DFT results

When an unsupported (110) slab of rutile GeO2 (space group P42/mnm) containing 4 cation layers (2×1 surface unit cell, area 36 Å², HCl adsorbed on both sides, 2 on each) is calculated with one-shot HSE06 on r²SCAN+rVV10 orbitals and geometries (remark: not checked against measurements; sensitive to the arrangement of H), the ionisation energy change ΔIE from the bare film (bulk band-edge reference, two-face average) is -0.65 eV.